When tetragonal YLuLa6O2 (space group P4/mmm, tetragonal) ((1+1) SL) is calculated with HSE06, the formation energy is -1.16 eV atom⁻¹.
When a 2D form of ordered Sn0.5Ge0.5Te (bilayer, one layer rotated by 180°, Sn over deeper-lying Te) is calculated with vdW-DF2 (remark: doubtful), the work function Φ is 4.81 eV.
We ran r2SCAN on Ti2Ru3Sb2 (space group R3m) and found that its me* is 0.69 mₑ.
We ran PBEsol on orthorhombic Ni2Pd2Au (space group Pmmn, orthorhombic) ((2+2) SL) and found that its formation energy is 0.06 eV atom⁻¹.
We ran PBEsol on hexagonal TiMoMgC (space group P6_3mc, hexagonal) and found that its DOS within ~0.4 eV of EF is 0.652 states/eV per atom.
We ran HSEsol on tetragonal CrHfN2 (space group I4_1/amd, tetragonal) and found that its largest local magnetic moment (spin contribution) is 2.795 μB.
We ran r2SCAN on orthorhombic ZrPdPtSiGe (space group C222, orthorhombic) ((1+1) SL) and found that its volumetric mass density is 9.907 g/cc, its average nearest-neighbor distance is 2.511 angstrom, its cell parameter a is 5.655 angstrom, its b is 10.25 angstrom, its c is 5.709 angstrom and its mean Si–neighbor distance (5 nearest neighbors) is 2.405 angstrom.
When Sb (space group I41/amd) is calculated with LDA, the DOS within ~0.4 eV of EF is 0.533 states/eV per atom.